Simulation summary

Compound  Symmetry  System  Method  Remark  Result
adsorbed CH₃ on the Si-terminated CoSi₂(111) slab with a preadsorbed acac coverage of 3.4 nm⁻²  -  1.49 nm² cell, acac: acetylacetonate  rev-vdW-DF2  the surface itself rearranges; the layer rearranges into a higher form than its reference, and a lower one may exist; the layer has a lower arrangement that the search missed  net Bader charge on the adsorbate -0.66 e; work function change on adsorption -0.33 eV; highest harmonic wavenumber of the adsorbate 3050 cm-1
initially clean TiN(100) after adsorption of 2.8 S atoms per nm²  -  reaction H2S(g) → S(surface) + H2(g), 0.71 nm² cell  r²SCAN+rVV10  not checked against measurements; a rebuilt layer, which a real surface needn't reach  mean reaction energy (from zero up to this coverage) -0.75 eV
solid Mn(C4H11NO)(acac)2 (C4H11NO has SMILES CN(C)CCO)  -  molecular crystal, space group P-1, 2 formula units per primitive cell  r²SCAN+rVV10//rev-vdW-DF2  the same calculation in rev-vdW-DF2 missed its lab check on differences between like compounds; melting and decomposition are ignored  log10 of the vapor pressure in Pa (25 °C) -8.8; log10 of the vapor pressure in Pa (125 °C) -1.8; log10 of the vapor pressure in Pa (175 °C) 0.5; log10 of the vapor pressure in Pa (225 °C) 2.4; sublimation temperature at a vapor pressure of 1 Torr 491 K
c-BN  -  interstitial silver, in the lowest form on its migration path  r²SCAN  not checked against measurements  relaxation volume (charge 0) 24.7 Å³
In in place of one Ti atom 1.3 Å below the Si-terminated C49-TiSi2(021) surface  -  axes a < c < b, In relaxes off the site  rev-vdW-DF2  this method missed its lab check on pure metals; the real surface would probably be partly covered by its own adatoms  substitution energy (In taken from gaseous InH3 minus 3/2 H2, Ti returned to solid Ti) 0.20 eV
one F atom replacing one O atom in amorphous Ga-Zn oxide (Ga:Zn atomic ratio 5:1)  -  at an O site originally bonded to Ga at 1.83 Å, Ga at 1.84 Å, Ga at 1.92 Å  HSE06  a learned potential made the glass; not checked against measurements; one site in one model; includes a lasting rearrangement of the glass  Fermi level, counted upwards from the conduction band minimum, at which the ion takes two electrons and parts into a neutral O vacancy and a distant ion (charge +1) -0.67 eV
the gas-phase dissociation InCl2(hfac)⁺ → InCl(hfac) + Cl⁺  -  hfac: hexafluoroacetylacetonato  ωB97M-V//ωB97X-D3(BJ)  not checked against measurements  dissociation energy at 0 K 7.06 eV
otherwise hydrogen-terminated diamond(110)  -  reaction SiH2(g) → SiH2* (addition to dangling bonds; one Si atom bonds to the bare site) at a bare C atom, a neighbouring C bears H, 1.07 nm² cell  r²SCAN+rVV10  not checked against measurements; a structure isn't fully relaxed  reaction energy (from the separated reactants to the product) -2.37 eV
ordered Hf₀.₅Zr₀.₅O₂  Pc, no. 7  carbon-lanthanum pair (C_O–La_Hf), an ordered alloy, in its lowest form at each charge  HSE06  not checked against measurements  relaxation volume (charge +1, Fermi level at the valence band top) 17.2 Å³; relaxation volume (charge +1, Fermi level at the conduction band bottom) 18.9 Å³; slope of the formation energy with tensile biaxial strain in the (001) plane (charge +1, Fermi level at the valence band top) -419 meV/%; slope of the formation energy with tensile strain under uniaxial stress along [100] (charge +1, Fermi level at the valence band top) -253 meV/%
reaction MoO2I2(g) + 2 NH3(g) → Mo(s) + H2(g) + I2(g) + N2(g) + 2 H2O(g)  -  -  RPBE//rev-vdW-DF2  this method missed its lab check, putting depositions too far uphill  electronic reaction energy 2.51 eV; reaction free energy with each gas at 1 bar (200 °C) 1.09 eV; reaction free energy with each gas at 1 bar (300 °C) 0.85 eV; reaction free energy with each gas at 1 bar (400 °C) 0.60 eV
baddeleyite (ZrO₂)  -  yttrium-hydrogen pair (Y_Zr–Hᵢ), charge -1, spin 1/2, about C1 symmetry, nucleus: Zr with 7 O at 2.05 to 2.29 Å, 5.7 Å from the atom with the most spin  HSE06  hardly checked against measurements for such a metal; this charge is never the stable one; much of the isotropic part may be the PAW potential's error; the isotropic part is numerically unsure by about 3 MHz; the orbital term is left out, and may be large; the isotropic part lacks core polarization  isotropic ⁹¹Zr hyperfine coupling a -6.00 MHz
YF₃ surface with (010) orientation  -  ligand transfer F* + Sn(acac)2 → acac* + SnF(acac), which hands acac to a top Y atom (originally bonded to 8 F), 1.66 nm² cell  transition-state theory on rev-vdW-DF2//r²SCAN+rVV10  r2SCAN+rVV10 missed its lab check on barriers; a lower path may exist; the products lie above the transition state  log10 of the rate constant of crossing the barrier in s⁻¹ (from an intermediate, 150 °C) 8.1; log10 of the rate constant of crossing the barrier in s⁻¹ (from an intermediate, 250 °C) 8.9; log10 of the rate constant of crossing the barrier in s⁻¹ (from an intermediate, 350 °C) 9.5